Crystal & Case & Method & Remark & Post-adsorption work function φ [eV] \\
\hline
adsorbate-free CoSi2(111) cut to expose an intact Si-Co-Si sandwich layer & intact adsorbed BH3, surface coverage 0.91 nm⁻² & r2SCAN on r2SCAN+rVV10 geometries & - & 5.45 \\
clean C54 TiSi2(001) surface & adsorbed atomic Br, surface coverage 0.64 nm⁻² & r2SCAN on r2SCAN+rVV10 geometries & the thin slab distorts; the surface is metastable, as it has a lower form; includes a rearrangement of the slab; a bond of the surface opens & 4.30 \\
clean Pt(111) surface & reacted SiHCl3 (split into Cl3Si (on Pt) and H (on Pt)), surface coverage 0.94 nm⁻² & r2SCAN on r2SCAN+rVV10 geometries & other products may be lower & 5.74 \\
TiN(111) with NH adsorbed at 100% of the lattice positions that the next N atoms would occupy & intact adsorbed CO, surface coverage 1.08 nm⁻² & r2SCAN on r2SCAN+rVV10 geometries & an idealized termination; a bond of the surface opens & 2.87 \\